Calculated properties

We ran r2SCAN-D4//ωB97X-D3(BJ) on the gas-phase DEA pathway of AsO2(OH) with AsO2⁻ as the ionic fragment and OH as the neutral fragment (remark: not checked against measurements) and found that its thermodynamic threshold energy at 0 K is -0.30 eV.

When the gas-phase dissociative ionization e⁻ + PHMe2 → PMe2⁺ + H + 2 e⁻ is calculated with r2SCAN-D4//ωB97X-D3(BJ) (remark: not checked against measurements), the thermodynamic threshold energy at 0 K is 11.26 eV.

When the gas-phase dissociative ionization e⁻ + Ru(EtCp)Me(CO) → Ru(EtCp)(CO)⁺ + CH3 + 2 e⁻ is calculated with PBE0-D3(BJ)//ωB97X-D3(BJ) (remark: not checked against measurements), the thermodynamic threshold energy at 0 K is 8.75 eV.

When the SnCl⁺ + Br + 2e⁻ channel in electron ionization of gaseous SnClBr is calculated with CCSD(T)//ωB97X-D3(BJ) (remark: not checked against measurements), the thermodynamic threshold energy at 0 K is 10.49 eV.

When the dissociative (e,2e) ionization of gas-phase Ga(NCO)2 to NCO⁺ and neutral Ga(NCO) is calculated with ωB97M-V//ωB97X-D3(BJ) (remark: not checked against measurements), the thermodynamic threshold energy at 0 K is 13.61 eV.

When the gas-phase dissociative ionization e⁻ + AlCl3(thf) → AlCl3 + THF⁺ + 2 e⁻ (thf: tetrahydrofuran) is calculated with B2GP-PLYP-D3(BJ)//ωB97X-D3(BJ) (remark: not checked against measurements), the thermodynamic threshold energy at 0 K is 10.97 eV.

When the gas-phase dissociative ionization e⁻ + Ga(MeCp)Me2 → GaMe2⁺ + MeCp + 2 e⁻ is calculated with B2GP-PLYP-D3(BJ)//ωB97X-D3(BJ) (remark: not checked against measurements), the thermodynamic threshold energy at 0 K is 8.88 eV.

We ran B2GP-PLYP-D3(BJ)//ωB97X-D3(BJ) on the gas-phase ion-pair formation e⁻ + LaMe2 → LaMe⁺ + CH3⁻ + e⁻ (remark: not checked against measurements) and found that its thermodynamic threshold energy at 0 K is 8.00 eV.

We ran CCSD(T)//ωB97X-D3(BJ) on the gas-phase dissociative electron attachment e⁻ + AsHMe → AsH + CH3⁻ (remark: not checked against measurements) and found that its thermodynamic threshold energy at 0 K is 2.37 eV.

When the gas-phase dissociative ionization e⁻ + RuO2F2 → RuO2F + F⁺ + 2 e⁻ is calculated with PBE0-D3(BJ)//ωB97X-D3(BJ) (remark: not checked against measurements), the thermodynamic threshold energy at 0 K is 20.49 eV.

We ran B2GP-PLYP-D3(BJ)//ωB97X-D3(BJ) on the dissociative (e,2e) ionization of gas-phase Ru(C4H6)(CO)2 to CO⁺ and neutral Ru(C4H6)(CO) (ligand: butadiene) (remark: not checked against measurements) and found that its thermodynamic threshold energy at 0 K is 16.07 eV.

When electron-impact ion-pair formation from gas-phase RuI2(CO)3 producing RuI2(CO)2⁻ and CO⁺ is calculated with PBE0-D3(BJ)//ωB97X-D3(BJ) (remark: not checked against measurements), the thermodynamic threshold energy at 0 K is 12.19 eV.

When NH2⁻ formation from gaseous ZnH(NH2) by electron-induced ion-pair dissociation, leaving ZnH⁺ is calculated with B2GP-PLYP-D3(BJ)//ωB97X-D3(BJ) (remark: not checked against measurements), the thermodynamic threshold energy at 0 K is 10.82 eV.

We ran ωB97M-V//ωB97X-D3(BJ) on the SiFClI + Cl⁺ + 2e⁻ channel in the electron ionization of gas-phase SiFCl2I (remark: not checked against measurements) and found that its thermodynamic threshold energy at 0 K is 17.71 eV.

We ran ωB97M-V//ωB97X-D3(BJ) on the gas-phase dissociative electron attachment e⁻ + CHF2CF2CHF2 → CHF2CF2 + CHF2⁻ (parent molecule: 1,1,2,2,3,3-hexafluoropropane) (remark: not checked against measurements) and found that its thermodynamic threshold energy at 0 K is 3.23 eV.

We ran CCSD(T)//ωB97X-D3(BJ) on the gas-phase dissociative electron attachment e⁻ + XeF4 → XeF3⁻ + F (remark: not checked against measurements) and found that its thermodynamic threshold energy at 0 K is -1.76 eV.